Simulation summary

amorphous In-Ga-Zn-O (In:Ga:Zn = 10:1:1), In atom (neighbours O at 2.12, 2.13, 2.19, 2.28 and 2.35 Å; H at 1.90 Å; nearest metal In at 3.30 Å; 1.9 Å from the defect) at an O vacancy with one H 2.1 Å away (charge -1; as H on metal; the missing O was bonded to 3 In and 1 Zn; the metals nearest to the vacant site are In at 1.6 Å, In at 1.8 Å, Zn at 2.4 Å, In at 2.8 Å and In at 3.5 Å) / r²SCAN (remark: such values missed their lab check, which had only other elements; a learned potential made the glass; it may ionize in a larger cell; metals trap two of the electrons, and in HSE06 such forms are almost never as stable as charge +1) / ¹¹⁵In NMR quadrupolar coupling parameter C_Q 69 MHz / η_Q 0.77
Si/Ti-terminated Ti5Si3(0001) with one outermost Si atom replaced by Cu / rev-vdW-DF2 (remark: this method missed its lab check on pure metals) / substitution energy E_sub (Cu on the Si site, elemental solid reference states) 1.91 eV / segregation energy E_seg with respect to the same type of site at a depth of 5.1 Å (negative if this site is favoured) -0.21 eV
first transition state in the aqueous oxidation of the Si-Si bond of SiF-Si at a corner of a ten-atom cage cut from silicon and capped with H, as on a (111) face (a cluster model of silicon) by peracetic acid with HF, 3 further explicit waters, etchant at 1 mol/L, its parts already together, multistep oxidation; at this point: Si-O forms and 3 H transfers / B3LYP-D4/C-PCM / Si–Si distance to the leaving group 2.349 Å / magnitude of the imaginary frequency ν‡ 128 cm^-1 / Si-O distance (forming bond) 2.187 Å / ∠(forming bond, bond to LG) 88 °
amorphous In-Ga-Zn-O (In:Ga:Zn = 1:4:1), O atom (neighbours Ga at 1.80 Å (which has 4 O), Zn at 1.94 Å (4 O), In at 2.09 Å (5 O)), defect-free, quenched sample 5, 1 eV broadening, energy scale calibrated to ZnO's measured peak / r2SCAN with half a core hole (remark: such values missed their lab check; a learned potential made the glass) / E_onset (O K-edge, σ = 0.25 Mb) 532.09 eV / centre of gravity of the oxygen K-edge X-ray absorption spectrum over 528–548 eV 538.91 eV / location of the 1st of 2 maxima in the O K-edge absorption cross-section 535.4 eV / position of the 2nd of 2 oxygen K-edge absorption peaks 537.9 eV